First-principles data

Formula; Symmetry; Case; Theory; Remark; Substitution energy [eV]
Ge₆STe₅; P1; substitutional Cu on the Ge site (site 4 of 6), site fraction 1/12; GGA-PBEsol; -; 0.49
indium aluminum nitride (InAl₂N₃); P3m1; substitutional Hg on the Al site (site 1 of 4), site fraction 1/12; SevenNet-l3i5 (machine-learned potential); -; 5.77
tausonite (SrTiO₃); -; substitutional Ga on the Ti site, site fraction 1/8; GGA-PBE; -; 5.68
ordered Cd₀.₇₅Zn₀.₂₅S₀.₅Se₀.₅; Pm; substitutional Ga on the Cd site (site 3 of 3), site fraction 1/12; WC; doubtful: it includes the strain energy of another functional's geometry; 0.79